Calculated properties

Task: estimate the CCSD(T)//ωB97X-D3(BJ) result for F atom loss from gaseous GeF3I to form GeF2I (remark: not checked against measurements).
Answer: bond strength (BDE, 0 K) 5.23 eV

Task: estimate the B2GP-PLYP-D3(BJ)//ωB97X-D3(BJ) result for Sn(NH2)3(g) dissociating to Sn(NH2)2(g) and NH2(g) (remark: not checked against measurements).
Answer: bond strength (BDE, 0 K) 1.15 eV